With PBEsol, we obtain for GdO4Sr2(100) in Pbam, no. 55 (d_slab = 9.2 Å) a mean nearest-neighbour distance of 2.279 Å, a slab thickness d between the centres of the outermost atoms of 8.381 Å and a smallest interatomic separation of 2.120 Å.

Calculations on AlNiSc(10-10) in P-62m, no. 189 (d_slab = 11.8 Å) with r2SCAN yield a mean nearest-neighbour distance of 2.529 Å, a slab thickness d between the centres of the outermost atoms of 10.37 Å and a smallest interatomic separation of 2.417 Å.

With r2SCAN, we obtain for CoW(10-10) in R-3m, no. 166 (d_slab = 4.6 Å) a mean nearest-neighbour distance of 2.427 Å, a slab thickness d between the centres of the outermost atoms of 3.886 Å and a smallest interatomic separation of 2.355 Å.

With HSE06, we obtain for the (100) surface of HgZn2SSe2 in I-4m2 (4.0 Å film) a mean nearest-neighbour distance of 2.362 Å, a slab thickness d between the centres of the outermost atoms of 3.497 Å and a smallest interatomic separation of 2.247 Å.

Calculations on Cu2La3Zn(110) in P4/mmm, no. 123 (d_slab = 10.3 Å) with r2SCAN yield a mean nearest-neighbour distance of 2.960 Å, a slab thickness d between the centres of the outermost atoms of 8.024 Å and a smallest interatomic separation of 2.910 Å.

With r2SCAN, we obtain for Ga4HfV2(101) in I4/mmm, no. 139 (d_slab = 16.0 Å) a mean nearest-neighbour distance of 2.544 Å, a slab thickness d between the centres of the outermost atoms of 14.57 Å and a smallest interatomic separation of 2.418 Å.

Calculations on GaIO6Pb(11-20) in P312, no. 149 (d_slab = 5.2 Å) with HSE06 yield a mean nearest-neighbour distance of 1.835 Å, a slab thickness d between the centres of the outermost atoms of 4.311 Å and a smallest interatomic separation of 1.752 Å.

With PBEsol, we obtain for Co2Ni4Pt(100) in Imm2, no. 44 (d_slab = 6.3 Å) a mean nearest-neighbour distance of 2.390 Å, a slab thickness d between the centres of the outermost atoms of 5.179 Å and a smallest interatomic separation of 2.340 Å.